Computed values

[HSE06-D3(BJ)//r2SCAN+rVV10] Si(001)-(2×1)-H surface with SB steps (unrebonded), reaction SiCl2(g) + H* → SiHCl2* (insertion in a surface bond) at a surface Si atom at a step's edge, 4.73 nm² cell (remark: not checked against measurements): adsorption energy before reaction (negative if bound) = -0.68 eV, reaction energy ΔE, separated reactants → product = -1.91 eV
[r2SCAN+rVV10] hydroxylated α-cristobalite SiO2(101) with 4.9 single silanols per nm², reaction O-Ru(C5H5)* + N2H4 → O-Ru(NHNH2)* + CpH (co-reactant's ligand exchange; following O-H* + RuCp2 → O-Ru(C5H5)* + CpH; the grafted Ru is bonded to one O and one OH of the surface), 1.63 nm² cell (remark: not checked against measurements): adsorption energy before reaction (negative if bound) = -1.60 eV, energy of reaction between isolated reactants and isolated products = 2.41 eV, reaction energy from separated reactants to separated products, best site found = 1.66 eV, energy change from separated reactants to products still adsorbed on the surface = -0.44 eV, ΔE_des of the gaseous product = 2.85 eV